First-principles data

We ran harmonic transition-state theory on optB88-vdW//rev-vdW-DF2 on the reaction CHC* → CH* + C* on Al-terminated θ-CuAl<sub>2</sub>(001) (remark: the same calculation in rev-vdW-DF2 missed its lab check on barriers; the surface itself rearranges) and found that its log10 of the forward rate constant in s⁻¹ at 200 °C is 3.3, its log10 of the forward rate constant in s⁻¹ at 300 °C is 5.0 and its log10 of the forward rate constant in s⁻¹ at 400 °C is 6.2.
We ran PBE0-D3(BJ)//ωB97X-D3(BJ) on the gas-phase ion-pair formation e⁻ + MoS2 → MoS⁺ + S⁻ + e⁻ (remark: not checked against measurements) and found that its thermodynamic threshold energy at 0 K is 9.89 eV.
We ran HSE06 ΔSCF on r2SCAN+rVV10 geometries on a Cl atom (bonded to Al of the surface) of reacted BCl3 (split into BCl2 (on O) and Cl (on Al)) on am-Al<sub>2</sub>O<sub>3</sub> with a surface F concentration of 7.2 at./nm² (adsorption density 0.90 nm⁻²) (remark: its lab check passed, but had no case like this; one small patch, and a learned potential made the glass; the surface is metastable, as it has a lower form; other products may be lower) and found that its Cl 2p3/2 XPS peak position on a binding-energy scale zeroed at the adsorbate-free surface's vacuum level and calibrated with one measured line is 205.37 eV.
When the reaction H* + H* → H2(g) (recombinative desorption) at two bonded surface atoms (Ga-H and N-H) on otherwise clean GaN(10-10), with one In atom in the nearest like top site that isn't bonded to the site (periodic surface cell, 1.32 nm²) is calculated with HSE06-D3(BJ)//r2SCAN+rVV10 (remark: not checked against measurements), the reaction energy including product desorption is 2.02 eV, the reaction energy to the adsorbed products, before desorption is 1.84 eV and the energy of desorption of the gaseous product is 0.18 eV.
When SrTiO<sub>3</sub> in the perovskite structure with 1 H_i and 1 Ti-site Sc per 8 f.u. (lowest-energy config. found, stress = 0, SG P1, pseudocubic a ≤ b ≤ c) is calculated with LDA (remark: not checked against measurements), the lattice parameter a is 3.848 Å, the b-axis lattice constant is 3.881 Å, the cell length c is 3.919 Å, the formula-unit volume is 58.52 Å^3, the ⟨B–X–B⟩ angle (B = octahedral cation, X = bridging anion) is 168.4 ° and the largest absolute difference between a cell angle and 90° is 0.2 °.
We ran RPBE//rev-vdW-DF2 on the reaction CH3CN* → CH2CN* + H* on Co/Si-terminated CoSi(100) and found that its intrinsic activation energy of the surface step, from the adsorbed reactant is 1.21 eV and its transition-state energy relative to the gas-phase reactant is 0.64 eV.
We ran r2SCAN+rVV10 on polar orthorhombic (Pca21) HfO2 with Er on 6.25% of the cation sites and compensating vacancies on 1.56% of the O sites ((001) film at -2% biaxial strain, one quasi-random Hf30Er2O63 cell) and found that its V/N<sub>cation</sub> is 32.56 Å^3, its mean polar displacement of the anions from their fluorite sites is 0.285 Å and its mean biaxial stress (tension positive) is -10.1 GPa.
When interstitially incorporated Sr in amorphous Al<sub>2</sub>O<sub>3</sub> (average of the lowest-energy sites of the cells) is calculated with r2SCAN+rVV10 on r2SCAN geometries (remark: not checked against measurements; a learned potential made the glass; charge or spin leaves the guest in some cells; a charge between them is left out, as it didn't stay on the guest), the (2+/0) charge transition level above the VBM is 3.79 eV.